DFT results

Crystal  System  Theory  Remark  Result
GaF3(01-12) surface at a six-coordinate site  ligand transfer F* + TiCl4 → Cl* + TiFCl3, which hands Cl to a top Ga atom (originally bonded to 6 F), 2.01 nm² cell  rev-vdW-DF2//r²SCAN+rVV10  not checked against measurements  adsorption energy before reaction (negative if bound) -1.23 eV; reaction energy (from the separated reactants to the separated products) -0.28 eV; reaction energy (from the separated reactants to the adsorbed products, before desorption) -0.71 eV; desorption energy of the gaseous product 0.43 eV; reaction energy (from the separated reactants to the separated products, in the surface's lowest form found) -0.44 eV
dimer-reconstructed Si(100)-(2×1) surface with each dimer atom capped by one Cl  etch step (*Si)2(*SiCl)SnCl + Cl(g) → (*Si)2SnCl2 + *SiCl• (Cl• breaking the Sn-Si dimer bond, from the Sn side; Sn in place of the reacting Si atom), 1.18 nm² cell  HSE06-D3(BJ)//r²SCAN+rVV10 with a ωB97M-V cluster correction  not checked against measurements; without the halogen atom's spin-orbit coupling  adsorption energy before reaction (negative if bound) -0.17 eV
fluorinated alpha-Al2O3(0001), 10.2 F/nm²  ligand transfer F* + Ga(CH3)3 → CH3* + GaF(CH3)2, which hands CH3 to a top Al atom (originally bonded to 2 O and 2 F), 1.37 nm² cell  ωB97M-V//r²SCAN+rVV10  not checked against measurements; a ligand has nearly transferred in the adsorbed state; the starting site has a lower form  adsorption energy before reaction (negative if bound) -1.00 eV
bare Ge(100), with buckled dimers (p(2×2))  reaction N2H4 → NHNH2* + H* (dissociative adsorption), 1.28 nm² cell  r²SCAN+rVV10  not checked against measurements  adsorption energy before reaction (negative if bound) -1.44 eV; reaction energy (from the separated reactants to the product) -1.04 eV; reaction energy (from the separated reactants to the product, at the best site found) -1.47 eV
(0001)-oriented beta-Si3N4 with surface concentrations of 6.0 NH2/nm2 and 6.0 NH/nm2  reaction N-Ta(NMe2)4* + N2H4 → N-Ta(NMe2)3(NHNH2)* + HNMe2 (co-reactant's ligand exchange; following N-H* + Ta(NMe2)5 → N-Ta(NMe2)4* + HNMe2; the grafted Ta is bonded to one NH of the surface), 1.50 nm² cell  HSE06-D3(BJ)//r²SCAN+rVV10 with a ωB97M-V cluster correction  not checked against measurements  adsorption energy before reaction (negative if bound) -0.52 eV; reaction energy (from the separated reactants to the separated products) 0.40 eV; reaction energy (from the separated reactants to the adsorbed products, before desorption) 0.29 eV; desorption energy of the gaseous product 0.11 eV
hydroxylated monoclinic HfO2(-111), with 2.3 terminal OH and 2.3 bridging OH per nm²  reaction O-InMe2* + H2O → O-InMe(OH)* + CH4 (co-reactant's ligand exchange; following O-H* + InMe3 → O-InMe2* + CH4; the grafted In is bonded to one O and one OH of the surface), 1.31 nm² cell  r²SCAN+rVV10  not checked against measurements  adsorption energy before reaction (negative if bound) -1.42 eV; reaction energy (from the separated reactants to the separated products) -1.68 eV; reaction energy (from the separated reactants to the adsorbed products, before desorption) -1.99 eV; desorption energy of the gaseous product 0.30 eV
otherwise H-passivated C(111) diamond surface  reaction H(g) + NH2* → NH* + H2(g) (abstraction by a radical) at a surface C atom, a neighbouring C bears H, 0.88 nm² cell  rev-vdW-DF2//r²SCAN+rVV10  not checked against measurements  adsorption energy before reaction (negative if bound) -0.17 eV; reaction energy (from the separated reactants to the separated products) -0.35 eV; reaction energy (from the separated reactants to the adsorbed products, before desorption) -0.41 eV; desorption energy of the gaseous product 0.06 eV
InF3 surface with (01-12) orientation  ligand transfer F* + TiCl4 → Cl* + TiFCl3, which hands Cl to a top In atom (originally bonded to 6 F; already with 1 Cl in place of as many F), 1.17 nm² cell  RPBE//r²SCAN+rVV10  not checked against measurements  adsorption energy before reaction (negative if bound) 0.11 eV; reaction energy (from the separated reactants to the separated products) -0.07 eV
(110)-oriented InAs with a clean surface  etch step CF3I(g) → CF3 (on 1 In) + I (on 1 As) (CF3I breaking its C-I bond), 1.57 nm² cell  r²SCAN+rVV10  not checked against measurements  adsorption energy before reaction (negative if bound) -0.62 eV; reaction energy (from the separated reactants to the product) -0.65 eV
amorphous SiO2 bearing 1.4 free OH groups per nm²  ligand transfer O* + COCl2 → O-COCl* + Cl*, which hands Cl to a top Si atom (originally bonded to 4 O), 1.45 nm² cell  RPBE//r²SCAN+rVV10  not checked against measurements; one patch of a glass that a learned potential made; the site is in a strained three-membered ring; the surface is metastable, as it has a lower form  adsorption energy before reaction (negative if bound) 0.37 eV; reaction energy (from the separated reactants to the product) -0.40 eV; reaction energy (from the separated reactants to the product, at the best site found) -0.56 eV
hydroxylated ZnO(10-10) (wurtzite) with 3.0 terminal OH, 3.0 bridging OH and 3.0 H2O per square nanometre  reaction O-H* + ZrCp(NMe2)3 → O-Zr(C5H5)(NMe2)2* + HNMe2 (first ligand exchange), 1.34 nm² cell  rev-vdW-DF2//r²SCAN+rVV10  not checked against measurements  adsorption energy before reaction (negative if bound) -0.80 eV; reaction energy (from the separated reactants to the separated products) -1.42 eV; reaction energy (from the separated reactants to the adsorbed products, before desorption) -1.48 eV; desorption energy of the gaseous product 0.06 eV
clean (10-10) surface of InN  reaction GeH4(g) → GeH3* + H* (dissociative adsorption; GeH3 goes to the In atom and H to the N atom) at two bonded surface atoms (bare In and bare N), 1.61 nm² cell  RPBE//r²SCAN+rVV10  not checked against measurements  adsorption energy before reaction (negative if bound) 0.11 eV; reaction energy (from the separated reactants to the product) -2.00 eV
Al-substituted bare GaN(10-10) (single Al, nearest same-type top-layer site not bonded to the reaction site)  reaction Ga(CH3)3(g) → Ga(CH3)2* + CH3* (dissociative adsorption; Ga(CH3)2 goes to the N atom and CH3 to the Ga atom) at two bonded surface atoms (bare Ga and bare N), 1.32 nm² cell  RPBE//r²SCAN+rVV10  not checked against measurements  adsorption energy before reaction (negative if bound) -0.17 eV; reaction energy (from the separated reactants to the product) -1.20 eV
rutile SnO2(110), hydroxylated with 4.7 terminal OH/nm² and 4.7 bridging OH/nm²  reaction O-ZnCl* + H2O → O-Zn(OH)* + HCl (co-reactant's ligand exchange; following O-H* + ZnCl2 → O-ZnCl* + HCl; the grafted Zn is bonded to one O and one OH of the surface), 1.29 nm² cell  RPBE//r²SCAN+rVV10  not checked against measurements; sensitive to the slab's thickness  adsorption energy before reaction (negative if bound) -0.52 eV; reaction energy (from the separated reactants to the separated products, at the best site found) 1.08 eV
clean (110) surface of AlAs  reaction Ga(C2H5)3(g) → Ga(C2H5)2* + C2H5* (dissociative adsorption; Ga(C2H5)2 goes to the As atom and C2H5 to the Al atom) at two bonded surface atoms (bare Al and bare As), 1.36 nm² cell  RPBE//r²SCAN+rVV10  not checked against measurements  adsorption energy before reaction (negative if bound) 0.04 eV; reaction energy (from the separated reactants to the product) -0.34 eV
GaN(0001) with OH on 75% and H2O on 25% of the top-layer Ga atoms  reaction O-H* + SiH3(NiPr2) → O-SiH3* + HNiPr2 (first ligand exchange), 1.05 nm² cell  RPBE//r²SCAN+rVV10  not checked against measurements; the polar slab has an unscreened field  adsorption energy before reaction (negative if bound) 0.37 eV; reaction energy (from the separated reactants to the separated products, at the best site found) -0.46 eV